First-principles data

transition-state theory on RPBE with r2SCAN+rVV10's prefactor gives a single Cu adatom on Ir(111) with a quarter monolayer of O (remark: not checked against measurements; the added element's arrangement is assumed) a surface-diffusion hop rate per path, lowest-barrier direction, 25 °C of 2.5e+06 s⁻¹, a surface-diffusion hop rate per path, lowest-barrier direction, 100 °C of 4e+07 s⁻¹, a surface-diffusion hop rate per path, lowest-barrier direction, 250 °C of 9.4e+08 s⁻¹ and a surface-diffusion hop rate per path, lowest-barrier direction, 400 °C of 5.4e+09 s⁻¹.

r2SCAN+rVV10 predicts that a free-standing (0001) film of 10 cation layers cut from layered hexagonal (P63/mmc) GaN (clean slab, indexed to a 3.3 × 3.3 × 4.7 Å bulk cell) (remark: not checked against measurements) has a mean QTAIM charge of the cations in cation plane 1 from the surface (top and bottom averaged) of 1.62 e, a mean QTAIM charge of the cations in cation plane 2 from the surface (top and bottom averaged) of 1.67 e, a mean QTAIM charge of the cations in cation plane 3 from the surface (top and bottom averaged) of 1.67 e, a mean QTAIM charge of the cations in cation plane 4 from the surface (top and bottom averaged) of 1.67 e and a mean QTAIM charge of the cations in cation plane 5 from the surface (top and bottom averaged) of 1.67 e.

rev-vdW-DF2//r2SCAN+rVV10 predicts that the reaction H2(g) + Cl* → H* + HCl(g) (exchange with a surface group; the two bonds swap partners) at a surface Si atom on Si(001)-(2×1):Cl with a single C atom directly beneath the reaction site (slab model with a 2.36 nm² lateral cell) (remark: not checked against measurements) has an adsorption energy before reaction (negative if bound) of -0.04 eV, an E(separated products) − E(separated reactants) of 0.72 eV, a pre-desorption reaction energy, from separated reactants to adsorbed products of 0.57 eV and an energy needed to release the adsorbed product into the gas phase of 0.15 eV.

RPBE on rescaled r2SCAN geometries predicts that a suspended 2.04 nm diameter [110]-oriented nanowire of Ag in Fm-3m (55 atoms per unit cell) (remark: not checked against measurements) has an energy per atom relative to the bulk crystal at 0 K of 0.135 eV/atom and an excess energy per unit nominal surface area at 0 K of 0.61 J m⁻².

hybrid DFT (HSE06) predicts that Sb on Mo's site in free-standing monolayer 2H-MoTe2 (remark: a lower bound, as the guest's own compounds aren't counted; not checked against measurements) has an uncharged-defect formation energy (Mo-rich, μ_Sb from solid Sb) of 3.67 eV and an uncharged-defect formation energy (Te-rich, μ_Sb from solid Sb) of 2.67 eV.

rev-vdW-DF2 predicts that I substituting for one Nb atom at a depth of 1.2 Å in Si-terminated NbSi2(10-12) (I does not stay on-site when relaxed) (remark: a host atom moved far off its site) has an I height above the topmost atoms of the clean surface of 0.66 Å, an off-site relaxation distance of iodine of 2.23 Å, an I–Si nearest-neighbour distance of 2.83 Å, an I–Nb nearest-neighbour distance of 2.93 Å, a q_Bader(I) of -0.33 e and a maximal displacement magnitude among host atoms of 1.24 Å.

r2SCAN+SOC gives half-Heusler MgNiSb in F-43m (remark: not checked against measurements) a ρλ at constant λ of 10.7 ×10⁻¹⁶ Ω m².

r2SCAN+rVV10 predicts that an unsupported 8-cation-layer slab model of the (110) surface of cubic fluorite CeO2 (Fm-3m) (surface loading of 4 H2O for every 42 Å² of each face) (remark: not checked against measurements) has a mean QTAIM charge of the cations in cation plane 1 from the surface (top and bottom averaged) of 2.44 e, a mean QTAIM charge of the cations in cation plane 2 from the surface (top and bottom averaged) of 2.39 e, a mean QTAIM charge of the cations in cation plane 3 from the surface (top and bottom averaged) of 2.39 e and a mean QTAIM charge of the cations in cation plane 4 from the surface (top and bottom averaged) of 2.38 e.

HSE06-D3(BJ)//r2SCAN+rVV10 predicts that the reaction [C4H12NSi]* + Mo(CO)6 → [C4H12NSi]Mo(CO)5* + CO at a full inhibitor layer of bis(dimethylamino)dimethylsilane (bound by SiMe2(NMe2)2 + H* → SiC4H12N* + C2H7N; 1.8 per nm²) on amorphous Al2O3 with 7.2 OH/nm² (1.11 nm² of surface per supercell) (remark: not checked against measurements; one patch of a glass that a learned potential made; the slab has a lower form) has a ΔE, separated reactants → adsorbed products of 0.36 eV and an E(separated products) − E(separated reactants) of 0.56 eV.

rev-vdW-DF2 with HSE06 band edges gives silicon replacing phosphorus in InP (μi = μi(pure element) for every species) (remark: not checked against measurements) a defect formation energy E^f for a mid-gap Fermi level of 1.55 eV and an equilibrium charge state for a mid-gap Fermi level of -1 e.

scalar-relativistic ωB97M-V gives an isolated pair of neutral Ba atoms (lowest electronic state found, spin-unrestricted) (remark: unlike r2SCAN's) a net number of unpaired spins at a separation of 0.35 Å of 2, a net number of unpaired spins at a separation of 0.4 Å of 0.00, a net number of unpaired spins at a separation of 0.45 Å of 0.00, a net number of unpaired spins at a separation of 0.7 Å of 2, a net number of unpaired spins at a separation of 0.9 Å of 0.00 and a net number of unpaired spins at a separation of 1 Å of 0.00.

LC-ωPBE-D3(BJ)/SMD//B3LYP-D4 gives the Sn–O bond-breaking reaction in the etching of SnO2 by aqueous HF2⁻ with NH4⁺, modeled by the Sn(OH)3-OSn(OH)3 cluster (3 extra explicit H2O, [preassociated etchant] = 1 M, via initial coordination of the entering group to the metal) (remark: this method missed its lab check; includes the metal's uptake of water; the metal may hold too few waters; forms with a further bridge, which can be much lower, were left out) a ΔG(separated reactants → reactant complex) at 25 °C of -54.1 kJ/mol, a free energy of TS1 (Sn–F formation with H transfer) relative to the isolated reactants at 25 °C of -32.1 kJ/mol, a Gibbs free energy of the first intermediate (bond intact, new non-water ligand on the metal) relative to the separated reactants at 25 °C of -97.5 kJ/mol, a ΔG(TS2) vs. separated reactants (Sn–F formation, 2 H transfers, 25 °C) of -50.2 kJ/mol, a ΔG(separated reactants → Int2) at 25 °C, with the bond still intact and a new ligand other than water on the metal of -120.4 kJ/mol and a TS3 free energy vs. free reactants (Sn-O bond rupture, 25 °C) of -66.0 kJ/mol.